Computed values

Crystal & Symmetry & lab value & Method & Isotropic Eliashberg Tc (r2SCAN) [K] \\
\hline
hexagonal Hf2CBi & #194 & - & isotropic Eliashberg theory in r2SCAN & 1.1 \\
monoclinic Nb6C5 & - & Nb6C5 (phase not stated): superconducting temperature 8.3 K (NbC0.83 with ordered carbon vacancies) & isotropic Eliashberg theory in r2SCAN & 3.4 \\